First-principles data

At the vdW-DF2 level, Na on the Ba site (NaBa) (site 2 of 2) in 9R-BaRuO₃ (1/6 substitution) shows a D(E) averaged from about 0.4 eV below to about 0.4 eV above EF of 0.617 states/eV per atom.
At the AM05 level, a (100) surface slab of Ca₂Cu₂Ga (approximately 8 Å thick, with Ba on the outermost Ca sites) shows a work function φ of 1.16 eV.
At the r2SCAN level, Nb₂Co₃Cu(110) (space group Ama2) (d_slab = 8.5 Å) shows a D(E) averaged from about 0.2 eV below to about 0.2 eV above EF of 0.848 states/eV per atom, a degree of spin polarisation around EF of -13.43 % and a maximum atom-resolved spin moment of 1.893 μ_B.
According to r2SCAN+SOC, Zr₃AlN(110) (space group Cmcm) (d_slab = 9.6 Å) (remark: doubtful: it includes the strain energy of another functional's geometry) has a γ_surf of 2.16 J m-2.